formula & symmetry & case & method & remark & result \\
\hline
CaBiO2I & Cmcm & N substituting for O, 1 in 12 & DFT-HSE06 & doubtful: it includes the strain energy of another functional's geometry & ΔE_sub 5.21 eV \\
Sn3Te2S2 & C2/m, No. 12 & - & DFT-PBEsol & - & lowest zone-centre optic mode frequency (negative when imaginary) 53.37 1/cm \\
CaMgCu(100) slab & P4/nmm, No. 129 & film thickness 16.9 Å & DFT-HSE06 & - & vacuum work function 3.02 eV \\
In3Se4 & - & neutral selenium vacancy (6-fold site) in a sheet, 28-atom simulation cell & r2SCAN+SOC & doubtful & vacuum work function 5.09 eV \\
Eu2Co3RuSi4 & C222, No. 21 & - & SevenNet-l3i5 (machine-learned potential) & - & bulk modulus K 107 GPa \\
Cd2HgZnS4 & Pmm2 & neutral Zn-on-Cd antisite, 32-atom cell & DFT-r2SCAN & - & avg. 1NN radial relaxation around the defect (+ outward, − inward) -0.168 Å; largest displacement of a host atom 0.175 Å \\
SrMg5In6(010) slab & Cmmm, No. 65 & film thickness 7.1 Å & DFT-HSE06 & doubtful: it includes the strain energy of another functional's geometry & surface energy per unit area 0.70 J/m2 \\
ZrCoC & P-62m, No. 189 & - & DFT-r2SCAN & - & volume per atom 11.4 Å^3/atom \\